Calculated properties

| compound | space group | method | calculated smallest valence-to-conduction band gap at the same k-point [eV] |
|---|---|---|---|
| BiSbSe3 | Cm | r2SCAN+D3(BJ) | 0.403 |